Calculated properties

| Compound | Space group | Case | Method | Remark | Result |
|---|---|---|---|---|---|
| MgZnSc4Se8 | F-43m | -0.5% biaxial strain in the (001) plane | r2SCAN meta-GGA | - | strain energy per atom 0.326 meV atom⁻¹; mean in-plane stress σ_∥ (positive = tensile) -0.397 GPa |
| MgHg2S3 | Cc | -2.4% uniaxial strain along [010] | PBEsol+D3(BJ) | - | strain energy per atom 1.585 meV atom⁻¹; longitudinal stress in uniaxial tension (+) or compression (−) -0.922 GPa |
| NiVSi | #62 | +2.25% shear strain between [001] and [100] | PET-OMAD-S (machine-learned potential) | - | strain energy per atom 1.834 meV atom⁻¹; shear stress component 2.196 GPa |
| MoNi7 | Fm-3m | -4.5% biaxial strain in the (001) plane | EAM (force field) | - | strain energy per atom 29.32 meV atom⁻¹; mean in-plane stress σ_∥ (positive = tensile) -10.41 GPa |
| Au2Cu2Ni5 | #71 | +2% biaxial strain in the (001) plane, other dimensions held | PET-OMat-S (machine-learned potential) | - | strain energy per atom 11.45 meV atom⁻¹; mean in-plane stress σ_∥ (positive = tensile) 6.929 GPa |
| AuCu5Co4Hf6 | #38 | -2.4% uniaxial strain along [001] | CHGNet 0.3.0 (machine-learned potential) | - | strain energy per atom 1.862 meV atom⁻¹; longitudinal stress in uniaxial tension (+) or compression (−) -1.534 GPa |
| LaCaSe2 | #123 | +1.5% biaxial strain in the (001) plane, other dimensions held | PET-MAD-S 1.6 (machine-learned potential) | - | strain energy per atom 6.432 meV atom⁻¹; mean in-plane stress σ_∥ (positive = tensile) 2.398 GPa |
| perovskite TaKO3 | - | +1.5% shear strain between [110] and [001] | GGA-PBEsol | - | strain energy per atom 0.891 meV atom⁻¹; shear stress component 1.492 GPa |
| Ru | - | +1.12% shear strain between [1-100] and [0001] | PET-OMAD-S (machine-learned potential) | - | strain energy per atom 0.915 meV atom⁻¹; shear stress component 1.974 GPa |
| Zn4SiGe3O12 | #8 | +3% biaxial strain in the (010) plane, other dimensions held | GGA-PBEsol | - | strain energy per atom 5.887 meV atom⁻¹; mean in-plane stress σ_∥ (positive = tensile) 2.309 GPa |
| ZnMgSSe | #160 | -1% biaxial strain in the (10-10) plane | AM05 | - | strain energy per atom 1.332 meV atom⁻¹; mean in-plane stress σ_∥ (positive = tensile) -0.935 GPa |
| GaInCd2Ag2 | #6 | +3.6% biaxial strain in the (001) plane | PET-OMAD-S (machine-learned potential) | - | strain energy per atom 10.28 meV atom⁻¹; mean in-plane stress σ_∥ (positive = tensile) 2.200 GPa |
| TaMnNiRh | I-4m2 | -0.75% uniaxial strain along [001] | PET-OMat-S (machine-learned potential) | - | strain energy per atom 0.382 meV atom⁻¹; longitudinal stress in uniaxial tension (+) or compression (−) -1.153 GPa |
| delafossite LaCuO2 | R-3m | +3% biaxial strain in the (11-20) plane | GGA-PBEsol | - | strain energy per atom 18.76 meV atom⁻¹; mean in-plane stress σ_∥ (positive = tensile) 5.543 GPa |
| Rh3Zn2Sb | P-3m1 | -0.8% uniaxial strain along [11-20] | r2SCAN meta-GGA | doubtful: the k-mesh, or the interpolation on it, may be too coarse | strain energy per atom -0.538 meV atom⁻¹; longitudinal stress in uniaxial tension (+) or compression (−) 0.924 GPa |
| zinc-blende Si0.5Ge0.5 | - | -2.4% uniaxial strain along [001] | GGA-PBEsol | - | strain energy per atom 4.120 meV atom⁻¹; longitudinal stress in uniaxial tension (+) or compression (−) -2.533 GPa |